Calculated properties

crystal & symmetry & system & theory & remark & formation energy relative to that of off-center Hf on Co's site [eV] \\
\hline
CoSi$_{2}$ & Fm$\bar{3}$m & Hf on Si's site near Si on Co's site & GGA-PBEsol & not checked against measurements & -0.46 \\